formula	space group	case	theory	remark	result
Ba2SiSb6	C2/m, no. 12	-	r2SCAN	-	ΔH_f -0.57 eV atom⁻¹
Mn2Co3Ge	R-3m, no. 166	(01-15) facet	r2SCAN	-	work function φ 4.48 eV
CO2	Pa-3	(111) surface	r2SCAN	-	surface energy per unit area 0.06 J m-2
Ba2NiPdO4	P21/m	-	G₀W₀@r2SCAN	-	calculated minimum direct gap minus fundamental gap from G0W0, excluding exciton binding 0.05 eV
CsRb2I2	P-3m1, no. 164	(0001) facet	r2SCAN+rVV10	-	surface energy per unit area 0.17 J m-2
ScS2	P-1	-	r2SCAN+rVV10	-	calculated density 3.04 g/cm3; formation energy ΔE_cp relative to the most competing phases 58 meV atom⁻¹; cohesion energy 5.24 eV atom⁻¹
Sc3AlO6	R-3, no. 148	-	diffusion Monte Carlo on cohesion (with LDA's fixed nodes)	-	DMC atomization energy per atom 6.91 eV atom⁻¹
Sr2FeH6	Fm-3m	-	r2SCAN	-	bulk elastic modulus 55 GPa
PdSi6	Cm, no. 8	-	r2SCAN	-	cell volume per atom 18.9 Å3/atom
Fe2HfSe4	C2/m, no. 12	-	r2SCAN+rVV10	-	cell volume per atom 20.5 Å3/atom
MgW3CN4	R3m, no. 160	-	r2SCAN	-	calculated density 12.13 g/cm3; formation energy ΔE_cp relative to the most competing phases 73 meV atom⁻¹; cohesion energy 6.46 eV atom⁻¹; total density of states (TDOS) at E_F 0.03 per eV per atom
ScGa2N3	Pnma	-	r2SCAN	-	net spin moment 0.00 μB/atom
VMo2N4	Pnnm, no. 58	-	r2SCAN	-	net spin moment 0.00 μB/atom
Ba2Ti3V2O9	Amm2, no. 38	-	r2SCAN+U	the magnetic order is undecided	net spin moment 0.06 μB/atom
CaAuGaO4	Pna21	-	r2SCAN	-	net spin moment 0.00 μB/atom
Fe6In7AlO21	P63/m, no. 176	-	r2SCAN+U	-	cell volume per atom 11.7 Å3/atom